Computed values

r2SCAN meta-GGA run on Si3Ge (P-4m2) doped to a level of 7.5×10²⁰/cm³ by replacing 2.08% of its Si with P, ordered alloy, periodic array of neutral dopants, site beside 4 Si, at the undoped r2SCAN lattice, site symmetry -42m, no spin-orbit coupling (remark: not checked against measurements; another form is close in energy, and other methods may prefer it) finished: ΔEV on doping (host-core aligned) = -0.056 eV, Bloch spectral weight of the VB edge = 99 %, phosphorus character of the valence band edge = 1.4 %, doping-induced conduction band edge shift (aligned at the host cores) = -0.026 eV, spectral weight retained by the conduction band edge = 100 %, phosphorus character of the conduction band edge = 1.1 %
r²SCAN+rVV10 run on β-Si3N4(0001) with surface densities of 6.0 nm⁻² for NH2 and 6.0 nm⁻² for NH, band of the C-C stretch of CH bonded to two C and Hf (mixed with the bend of CH bonded to two C and Hf; the 2nd highest in wavenumber of 3 such; 6 modes per cell) at the reacting site after the step N-H* + Hf(MeCp)2Me(OMe) → N-Hf(MeCp)2(OMe)* + CH4, cell area 1.5 nm² (remark: not checked against measurements; the product may have lower forms) finished: absolute IR intensity A per cell (E-field perpendicular to the surface) = 2.5 km/mol
r²SCAN+rVV10//rev-vdW-DF2 run on SiH4 (solid), molecular crystal, space group P212121, 4 formula units per primitive cell, hypothetical packing copied from the Ge analogue (remark: the same calculation in rev-vdW-DF2 missed its lab check on differences between like compounds; melting and decomposition are ignored; the crystal has an imaginary mode) finished: vapour pressure at -175 °C expressed as log₁₀(p/Pa) = 2.8, vapour pressure at -125 °C expressed as log₁₀(p/Pa) = 5.7, vapour pressure at 25 °C expressed as log₁₀(p/Pa) = 8.4, T_subl at p_sat = 1 Torr = 91 K
r2SCAN meta-GGA run on amorphous multicomponent oxide with In, Ga and Zn cations in a mole ratio of 4:1:1, O atom (bonded to 4 In; 3.76 Å from the defect) at interstitial H (charge -1; as a hydroxyl; nearest metals In at 2.6 Å, In at 2.6 Å, Zn at 2.7 Å, In at 2.8 Å and In at 2.8 Å) (remark: not checked against measurements; a learned potential made the glass; metals trap two of the electrons, and in HSE06 such forms are almost never as stable as charge +1; without the cell's charged background, about 0.2 eV higher per unit of positive charge; with the core hole its sign may differ) finished: initial-state chemical shift of the O 1s binding energy from its mean in the defect-free film = -0.01 eV, defect-induced initial-state shift in the O 1s binding energy of the same atom = 0.15 eV
r²SCAN + T-matrix and Boltzmann transport run on 3C-SiC (F-43m), B on Si's site, charge -1, no free-carrier scattering, 1e20 defects/cm³ (remark: this method missed its lab check on dopants that give free carriers; the defect's scattering is probably a little low) finished: κL (300 K, boundary MFP 20 nm) = 34.0 W/(m K), κL (300 K, boundary MFP 100 nm) = 93.9 W/(m K), κL (300 K, boundary MFP 1000 nm) = 219 W/(m K)
RPBE//rev-vdW-DF2 run on SiCH3 adsorbed on the Si-terminated TiSi(210) surface (b < c < a) (remark: the same calculation in rev-vdW-DF2 missed its lab check) finished: formation energy relative to CH4(g), SiH4(g) and H2(g) = 0.84 eV
HSE06 on r²SCAN geometries run on amorphous multicomponent oxide with In, Ga and Zn cations in a mole ratio of 2:2:1, O atom (bonded to 1 In, 2 Ga and 1 Zn; to 2 In and 2 Ga without the defect; 3.26 Å from the defect) at interstitial H (charge -1; as a hydroxyl; nearest metals Zn at 2.5 Å, In at 2.6 Å, In at 2.6 Å, Zn at 2.9 Å and Ga at 3.0 Å) (remark: such values missed their lab check; a learned potential made the glass; metals trap two of the electrons, and in HSE06 such forms are almost never as stable as charge +1; includes a lasting rearrangement of the glass) finished: C_Q(¹⁷O) = -3.04 MHz
r²SCAN on HSE06 geometries run on rutile TiO2, Ti-site Ga (GaTi), charge 0, spin 1/2, about C1 symmetry, nucleus: Ti with 6 O at 1.81 to 2.14 Å, 2.14 Å from the atom with the most spin (remark: in a test radical the isotropic part was over 25% off the all-electron value) finished: isotropic part of the ⁴⁷Ti hyperfine tensor = 3.78 MHz, anisotropic HFCC b(⁴⁷Ti) in A∥ = A_iso + 2b = -0.21 MHz
scalar-relativistic r²SCAN run on pair of neutral Na and Xe atoms in vacuum, lowest-lying electronic state obtained finished: HOMO energy at 0.6 Å = -2.95 eV, HOMO energy at 0.7 Å = -2.41 eV, HOMO energy at 0.8 Å = -2.31 eV, HOMO energy at 0.9 Å = -2.44 eV, HOMO energy at 1 Å = -2.48 eV, HOMO energy at 1.1 Å = -2.50 eV
rev-vdW-DF2 run on elementary step SiH3OC(CH3)(CHC(CH3)(O))(ads) → acac(ads) + SiH3(ads) on the Mo(111) surface, acac: acetylacetonate (remark: this method missed its lab check; a lower, chelated state may have been missed; it probably has a faster way to split; only an estimate, as no saddle converged) finished: forward barrier Ea,fwd, referenced to the adsorbed reactant = 0.03 eV
RPBE run on H at a Σ = 13 (320)[001] symmetric tilt GB in face-centred cubic Cu, solute concentration at the boundary of 1 atom/0.69 nm² (remark: only its sign in r2SCAN was checked against measurements) finished: free-surface minus interface segregation energy per solute atom (Rice-Wang, negative = embrittling), with the solute at its as-cleaved surface site = -0.32 eV
PBEsol + transition-state theory with r²SCAN vibrations run on Ti5Si3 (P63/mcm), stoichiometric crystal (remark: the same calculation in r2SCAN missed its lab check on diffusion in compounds; a lower path may exist) finished: in-plane (basal) diffusion activation energy Q at 300 °C for net transport of entire formula units (not tracer diffusion) = 6.05 eV, log10 of the mass-transport (not tracer) diffusion coefficient of whole formula units in cm²/s at 100 °C in the basal plane = -79.0, log10 of the mass-transport (not tracer) diffusion coefficient of whole formula units in cm²/s at 300 °C in the basal plane = -50.4, log10 of the mass-transport (not tracer) diffusion coefficient of whole formula units in cm²/s at 400 °C in the basal plane = -42.5
ωB97M-V//ωB97X-D3(BJ) run on gaseous InEtCl, name: chloro(ethyl)indium (remark: not checked against measurements) finished: ionization energy without geometry relaxation = 7.75 eV, AIE = 6.82 eV, electron affinity (vertical) = 1.63 eV, adiabatic electron affinity (AEA) = 2.05 eV, anion VDE = 2.28 eV
HSE06 on r²SCAN geometries run on InGaZnO4 in the amorphous phase, O atom (neighbours Ga at 1.84 Å (which has 4 O), Zn at 1.89 Å (3 O), Zn at 2.03 Å (4 O); 3.07 Å from the defect) at interstitial H (charge 0; as H on metal; nearest metals Zn at 1.7 Å, Zn at 1.7 Å, Ga at 3.1 Å, Ga at 3.2 Å and Zn at 3.4 Å) (remark: a learned potential made the glass; the structure isn't a minimum in HSE06; this form is never the stable one in HSE06) finished: isotropic hyperfine interaction constant of the ¹⁷O nucleus = -6.4 MHz, ¹⁷O HFC tensor principal value of least magnitude = 8.8 MHz, ¹⁷O HFC tensor principal value of intermediate magnitude = 9.5 MHz, largest-magnitude principal component of the oxygen-17 hyperfine interaction = -37.6 MHz
r²SCAN+rVV10 run on bare β-Ga2O3(010), ligand transfer O* + SiF4 → O-SiF3* + F*, which hands F to a top Ga atom (originally bonded to 3 O), 1.37 nm² cell (remark: the saddle covers only a later part of the step; the surface is metastable, as it has a lower form) finished: F-Ga separation at the saddle point (bond formed in the reaction) = 1.81 Å, Si-O separation at the saddle point (bond formed in the reaction) = 1.72 Å, interatomic Si-F distance in the activated complex (bond cleaved by the reaction) = 2.38 Å, lower bound on the magnitude of the transition-state imaginary frequency = 109 cm⁻¹
rev-vdW-DF2//r²SCAN+rVV10 run on a-SiO2 with a surface OH coverage of 4.1 per nm², reaction MoF6 → MoF5* + F* at a full inhibitor layer of acetic acid (bound by AcOH + OH* → C2H3O2* + H2O; 3.4 per nm²), less one molecule per cell,, 1.45 nm² supercell (remark: not checked against measurements; an unconfirmed saddle; one patch of a glass that a learned potential made; the slab has a lower form) finished: apparent activation energy relative to the separated reactants = 1.04 eV, energy barrier with respect to the adsorbed state = 1.12 eV